Tl2CuCdF6 [I4/mmm] was studied in r2SCAN, where its energy above the ground-state hull equals 9 meV per atom, its cohesive energy (E_coh) equals 3.52 eV atom⁻¹, its mass per unit volume equals 7.47 g/cm3 and its energy of formation including the spin-orbit interaction equals -2.036 eV atom⁻¹. Within r2SCAN, AgBiO3 [R-3] is found to have a B/G of 8.02, a longitudinal speed of sound of 3.58 km s⁻¹, a speed of sound (transverse waves) of 1.17 km s⁻¹, an average sound speed v_avg of 1.33 km s⁻¹, a Debye temperature (Θ_D) of 162 K and a minimum lattice thermal conductivity of 0.55 W/mK. NaCa2VF8 [Cmmm] was studied in r²SCAN+U shifted to the HSE06 gap, where its refractive index in the long-wavelength limit equals 1.43, its ε_∞ equals 2.03, its index of refraction at 589 nm equals 1.43, its long-wavelength refractive-index anisotropy equals 0.047, its birefringence at a wavelength of 589 nm equals 0.049 and its Abbe number equals 82. CsK2ReO4 [I-4] was studied in r2SCAN, where its energy separation ΔE to the next valence band equals 1.39 eV. NbVCrFe [F-43m] was studied in r2SCAN, where its Nb 4d partial density of states at the Fermi level per eV per Nb atom equals 0.68, its V 3d partial density of states at the Fermi level per eV per V atom equals 0.63, its Cr 3d partial density of states at the Fermi level per eV per Cr atom equals 0.58 and its Fe 3d partial density of states at the Fermi level per eV per Fe atom equals 0.55. La2Ir3Al [R-3m] was studied in r2SCAN, where its modulus of rigidity (G) equals 51.2 GPa, its tensile modulus equals 138 GPa, its Poisson's coefficient ν equals 0.35, its mass per unit volume equals 12.7 g/cm3, its bulk modulus equals 148 GPa and its universal anisotropy index (5G_V/G_R + K_V/K_R − 6) equals 1.6. KSnVSe4 [Pm] was studied in r²SCAN+rVV10 shifted to the HSE06 gap, where its refractive index in the long-wavelength limit equals 2.75, its ε_∞ equals 7.57, its index of refraction at 589 nm equals 3.31, its long-wavelength refractive-index anisotropy equals 0.690, its birefringence at a wavelength of 589 nm equals 1.224 and its absorption threshold for vertical transitions at α = 1 μm⁻¹ equals 1.37 eV. BaAgIn2 [R3m] was studied in r2SCAN, where its d_NN(Ag–In) equals 2.79 Å and its d_NN(Ba–Ag) equals 3.49 Å.